DFT results

[optB86b-vdW] 5-layer stack of MoS2 in AbA CaC BcB CaC AbA stacking, atomic planes listed from the bottom, A/B/C for anions and a/b/c for cations (remark: not checked against measurements): avg. ESP at layer 2 atoms minus avg. ESP at layer 1 atoms (bottom-up numbering) = 66.8 mV, avg. ESP at layer 3 atoms minus avg. ESP at layer 2 atoms (bottom-up numbering) = 58.5 mV, avg. ESP at layer 4 atoms minus avg. ESP at layer 3 atoms (bottom-up numbering) = -58.5 mV, avg. ESP at layer 5 atoms minus avg. ESP at layer 4 atoms (bottom-up numbering) = -66.8 mV
[rev-vdW-DF2 with spin-orbit coupling] 5-layer stack of H-MoTe2 in AbA BcB CaC AbA BcB stacking, atomic planes listed from the bottom, A/B/C for anions and a/b/c for cations (remark: not checked against measurements): avg. ESP at layer 2 atoms minus avg. ESP at layer 1 atoms (bottom-up numbering) = -49.5 mV, avg. ESP at layer 3 atoms minus avg. ESP at layer 2 atoms (bottom-up numbering) = -59.5 mV, avg. ESP at layer 4 atoms minus avg. ESP at layer 3 atoms (bottom-up numbering) = -59.5 mV, avg. ESP at layer 5 atoms minus avg. ESP at layer 4 atoms (bottom-up numbering) = -65.6 mV
[rev-vdW-DF2] AbA BaB AcA BaB AbA polytype of 5-layer WSe2, atomic planes listed from the bottom, A/B/C for anions and a/b/c for cations (remark: not checked against measurements): avg. ESP at layer 2 atoms minus avg. ESP at layer 1 atoms (bottom-up numbering) = 9.2 mV, avg. ESP at layer 3 atoms minus avg. ESP at layer 2 atoms (bottom-up numbering) = -50.4 mV, avg. ESP at layer 4 atoms minus avg. ESP at layer 3 atoms (bottom-up numbering) = 50.4 mV, avg. ESP at layer 5 atoms minus avg. ESP at layer 4 atoms (bottom-up numbering) = -9.2 mV
[optB86b-vdW] 5-layer stack of BN in Ab Bc Cb Ba Ab stacking, atomic planes listed from the bottom, A/B/C for anions and a/b/c for cations (remark: not checked against measurements): avg. ESP at layer 2 atoms minus avg. ESP at layer 1 atoms (bottom-up numbering) = 161.3 mV, avg. ESP at layer 3 atoms minus avg. ESP at layer 2 atoms (bottom-up numbering) = 8.0 mV, avg. ESP at layer 4 atoms minus avg. ESP at layer 3 atoms (bottom-up numbering) = 139.6 mV, avg. ESP at layer 5 atoms minus avg. ESP at layer 4 atoms (bottom-up numbering) = -19.2 mV
[rev-vdW-DF2] 5-layer stack of WS2 in AbA BcB AbA BaB CbC stacking, atomic planes listed from the bottom, A/B/C for anions and a/b/c for cations (remark: not checked against measurements): avg. ESP at layer 2 atoms minus avg. ESP at layer 1 atoms (bottom-up numbering) = -51.4 mV, avg. ESP at layer 3 atoms minus avg. ESP at layer 2 atoms (bottom-up numbering) = 59.8 mV, avg. ESP at layer 4 atoms minus avg. ESP at layer 3 atoms (bottom-up numbering) = 0.5 mV, avg. ESP at layer 5 atoms minus avg. ESP at layer 4 atoms (bottom-up numbering) = 52.3 mV